We ran HISS on a silicon–carbon divacancy (VSi–VC) in 4H-carborundum [P63mc] (Si_h–C_k site pair, total magnetization 1 μ_B (q = +1) and 2 μ_B (q = 0)) (remark: the spin is unsure; may be a broken-symmetry spin state; such values missed their lab check) and found that its full width at half maximum of the emission band at 0 K for electron capture at charge +1 is 0.35 eV and its free-to-bound emission linewidth at 0 K (hole capture in charge state 0) is 0.35 eV.

When a Zn antisite on the In site (ZnIn) in indium gallium zinc oxide [P2/m] (cation-ordered structure, In site coordinated by 6 O, average distance 2.19 Å, total magnetic moment 1 μB for q = 0 and 0 μB for q = -1, metastable configuration for q = -1) is calculated with HISS (remark: such values missed their lab check), the full width at half maximum of the emission band at 0 K for electron capture at charge 0 is 0.50 eV.

When the Cr interstitial (Cr_i) in diamond cubic elemental silicon [Fd-3m] (overall spin moment 5 μB when the defect charge is +1, 4 μB when it is 0) is calculated with hybrid DFT (HSE06) (remark: one charge would lose its carrier to a band; depends on the cell's size; such values missed their lab check), the free-to-bound emission linewidth at 0 K (hole capture in charge state 0) is 0.06 eV.

We ran hybrid DFT (HSE06) on the H interstitial (H_i) in cubic diamond (carbon) (overall spin moment 1 μB when the defect charge is 0, 0 μB when it is -1) (remark: such values missed their lab check) and found that its full width at half maximum of the emission band at 0 K for electron capture at charge 0 is 0.29 eV and its free-to-bound emission linewidth at 0 K (hole capture in charge state -1) is 0.26 eV.

When the K interstitial (K_i) in α-quartz silicon dioxide [P3221] (total spin moment of 1 μB in the 0 charge state and 0 μB in the -1 charge state, with a metastable structure in the 0 charge state) is calculated with HISS (remark: one charge is never the lowest (negative U); such values missed their lab check), the free-to-bound emission linewidth at 0 K (hole capture in charge state -1) is 0.70 eV.

We ran DFT (r2SCAN) on Hg substituting for Hf (HgHf) in monoclinic hafnium dioxide (overall spin moment 0 μB when the defect charge is +2, 1 μB when it is +1) (remark: such values missed their lab check) and found that its full width at half maximum of the emission band at 0 K for electron capture at charge +2 is 0.47 eV.

We ran DFT (r2SCAN) on a Ga-site vacancy (VGa) in cubic gallium(III) arsenide (overall spin moment 2 μB when the defect charge is -1, 1 μB when it is -2) (remark: such values missed their lab check) and found that its free-to-bound emission linewidth at 0 K (hole capture in charge state -2) is 0.08 eV.

When P substituting for O (PO) in alpha-aluminium oxide [R-3c] (total spin moment of 0 μB in the +3 charge state and 1 μB in the +2 charge state, with a metastable structure in the +2 charge state) is calculated with hybrid DFT (HSE06) (remark: it has rearranged away from the named sites; one charge is never the lowest (negative U); such values missed their lab check), the full width at half maximum of the emission band at 0 K for electron capture at charge +3 is 0.54 eV and the free-to-bound emission linewidth at 0 K (hole capture in charge state +2) is 0.57 eV.

When a N-site vacancy adjacent to a Si antisite on the N site (VN–SiN) in β-trisilicon tetranitride (3-fold Si-coordinated N site (mean distance 1.74 Å) and 3-fold Si-coordinated N site (mean distance 1.74 Å), total magnetic moment 0 μB for q = -2 and 1 μB for q = -3) is calculated with hybrid DFT (HSE06) (remark: such values missed their lab check), the free-to-bound emission linewidth at 0 K (hole capture in charge state -3) is 0.54 eV.

When S substituting for O (SO) in monoclinic zirconium oxide (O sublattice position coordinated by 3 Zr atoms, mean separation 2.09 Å, total spin magnetization 1 μB (charge state +5), 0 μB (charge state +4), metastable state of the +4 defect) is calculated with HISS (remark: it has rearranged away from the named sites; one charge is never the lowest (negative U); an unsure charge correction; such values missed their lab check), the full width at half maximum of the emission band at 0 K for electron capture at charge +5 is 0.59 eV.

When a N-site vacancy adjacent to Si substituting for Ga (VN–SiGa) in wurtzite gallium(III) nitride (overall spin moment 1 μB when the defect charge is +1, 0 μB when it is 0) is calculated with HISS (remark: the pair isn't bound at some charges; such values missed their lab check), the free-to-bound emission linewidth at 0 K (hole capture in charge state 0) is 0.42 eV.

When a N-site vacancy (VN) in wurtzite aluminium nitride [P63mc] (overall spin moment 0 μB when the defect charge is +3, 1 μB when it is +2) is calculated with hybrid DFT (HSE06) (remark: such values missed their lab check), the full width at half maximum of the emission band at 0 K for electron capture at charge +3 is 0.58 eV.

We ran DD-r2SCAN on an O-site vacancy (VO) in bixbyite yttrium(III) oxide (overall spin moment 1 μB when the defect charge is +1, 0 μB when it is 0) (remark: the host also self-traps holes; such values missed their lab check) and found that its free-to-bound emission linewidth at 0 K (hole capture in charge state 0) is 0.48 eV.

We ran DD-r2SCAN on Ag at a substitutional site (AgGe) in germanium-I (overall spin moment 1 μB when the defect charge is 0, 2 μB when it is -1) (remark: the spin is unsure; such values missed their lab check) and found that its full width at half maximum of the emission band at 0 K for electron capture at charge 0 is 0.05 eV and its free-to-bound emission linewidth at 0 K (hole capture in charge state -1) is 0.04 eV.